Computed values

At the PBEsol+DMFT at 600 K, paramagnetic level, orthorhombic FeNa2S2 (Ibam, #72) (double counting: following, kelvin: 600) shows a gap of the paramagnet by DMFT of 1.5 eV, a paramagnet's largest lasting local moment along one axis by DMFT of 3.7 μB and a largest instantaneous local moment along one axis by DMFT of 3.74 μB. At the hybrid DFT (HSE06) level, tetragonal Sn2ThS4 (I-42d, #122) shows a calculated band gap of 1.70 eV. At the DFT (r2SCAN) level, rhombohedral Cr3Fe3S8 (R-3m, #166) shows a formation energy of -0.82 eV per atom. At the DFT (r2SCAN) level, orthorhombic SnTl2NiSc5 (Cmcm, #63) shows a volume of 21.9 Å³ per atom. At the DFT (r2SCAN) level, tetragonal PbSc2 (I4/mmm, #139) shows a magnetic moment of 0.23 μB per atom. At the hybrid DFT (HSE06) level, orthorhombic AuLiCsSCl (Pnma, #62) shows a calculated least direct gap of 3.39 eV. According to DFT (r2SCAN), Li2YbO2 (P-3m1) has a bulk modulus of 103 GPa. According to r2SCAN+rVV10, tetragonal potassium lanthanum fluoride (KLaF4) (I4_1/amd, #141) has a shear modulus of 27 GPa and a Young's modulus of 71 GPa. At the r2SCAN+rVV10 level, tetragonal chlorine oxide trifluoride (ClOF3) (I-4, #82) shows a volume of 14.6 Å³ per atom. At the DFT (r2SCAN) level, orthorhombic Na2CsBO3 (Pmmn, #59) shows a density of 3.93 g/cm³, an energy above competing phases of -18 meV/atom and a cohesive energy of 4.63 eV/atom. According to hybrid DFT (HSE06), tetragonal MgBaSi2O6 (I4/m, #87) has a calculated band gap of 5.26 eV. According to DFT (r2SCAN), hexagonal FeInO3 (P63/mmc) has a density of 6.19 g/cm³, an energy above competing phases of 13 meV/atom and a cohesive energy of 4.87 eV/atom.